Calculations on Zr2Co3Ni [R-3m, rhombohedral] with DFT (LDA) yield a mean density of states in a window of roughly ±0.2 eV centred on E_F of 1.256 states/eV per atom.

With DFT (r2SCAN), we obtain for CrMnPt6 [P4/mmm, tetragonal] (+2% biaxial strain in the (110) plane) a mean density of states in a window of roughly ±0.2 eV centred on E_F of 1.112 states/eV per atom, a spin polarization near the Fermi level of 40.29 %, a maximum spin magnetic moment on a single atom of 4.110 Bohr magnetons and an average in-plane normal stress (+ tensile, − compressive) of 7.317 GPa.

With hybrid DFT (HSE06), we obtain for GdNi2P2 [I4/mmm, tetragonal] a mean density of states in a window of roughly ±0.2 eV centred on E_F of 0.218 states/eV per atom, a spin polarization near the Fermi level of 6.20 % and a maximum spin magnetic moment on a single atom of 6.886 Bohr magnetons.

With AM05, we obtain for Pu4As3P [Pm-3m] (+0.5% biaxial strain in the (001) plane) a mean density of states in a window of roughly ±0.2 eV centred on E_F of 3.861 states/eV per atom, a spin polarization near the Fermi level of 97.34 % and a maximum spin magnetic moment on a single atom of 4.906 Bohr magnetons.

With r²SCAN+rVV10, we obtain for TiNi2Zn3 [P4/mmm, tetragonal] a mean density of states in a window of roughly ±0.2 eV centred on E_F of 0.666 states/eV per atom.

With DFT-PBEsol, we obtain for LaAu5 [P6/mmm, hexagonal] a mean density of states in a window of roughly ±0.2 eV centred on E_F of 0.484 states/eV per atom, a G_VRH of 35.11 GPa, a modulus of elasticity (Hill average) of 96.75 GPa, an elastic stiffness coefficient c11 of 190.7 GPa, an elastic stiffness coefficient c12 of 105.1 GPa and an elastic stiffness coefficient c13 of 99.38 GPa.

Calculations on IrPt2PdSi4 [Pm, monoclinic] (-1% biaxial strain in the (010) plane) with DFT (LDA) yield a mean density of states in a window of roughly ±0.2 eV centred on E_F of 0.226 states/eV per atom, a strain-induced change in total energy of 1.938 meV per atom and an average in-plane normal stress (+ tensile, − compressive) of -2.412 GPa.

Calculations on Sc2AuTl [P4/mmm] with r²SCAN+SOC yield a mean density of states in a window of roughly ±0.2 eV centred on E_F of 0.711 states/eV per atom and an average Fermi velocity of 3.799 10⁵ m/s.

With DFT (r2SCAN), we obtain for Ag2CuInS4 [I-42m] (+1.6% biaxial strain in the (001) plane, other dimensions held) (remark: doubtful: the average over energy may be far from the value at the Fermi level itself, and can even change the other way) a mean density of states in a window of roughly ±0.2 eV centred on E_F of 0.733 states/eV per atom.

Calculations on ZrPt3Ge4 [Pm, monoclinic] with vdW-DF2 yield a mean density of states in a window of roughly ±0.2 eV centred on E_F of 0.542 states/eV per atom.

Calculations on Mo6SnPb [P4/mmm] with rMS-RPBEl yield a mean density of states in a window of roughly ±0.2 eV centred on E_F of 0.953 states/eV per atom.

With v2-sregTM, we obtain for TiMoMn4 [F-43m, cubic] (+1.6% biaxial strain in the (001) plane) (remark: doubtful: the average over energy may be far from the value at the Fermi level itself, and can even change the other way) a mean density of states in a window of roughly ±0.2 eV centred on E_F of 1.510 states/eV per atom.

With DFT-PBEsol, we obtain for Cu3Pt3NiSn [Amm2, orthorhombic] a mean density of states in a window of roughly ±0.2 eV centred on E_F of 0.548 states/eV per atom.

With DFT (r2SCAN), we obtain for PdNi3 [C2/m] (no spin) a mean density of states in a window of roughly ±0.2 eV centred on E_F of 2.736 states/eV per atom and an average Fermi velocity of 1.794 10⁵ m/s.

Calculations on NiIn5 [P4/mmm, tetragonal] with DFT-PBEsol yield a mean density of states in a window of roughly ±0.2 eV centred on E_F of 0.542 states/eV per atom and a relative energy E_rel (reference: Pmma structure) of 52.42 meV per atom.

Calculations on ZrIrGa5 [P4/mmm, tetragonal] with DFT (LDA) yield a mean density of states in a window of roughly ±0.2 eV centred on E_F of 0.377 states/eV per atom.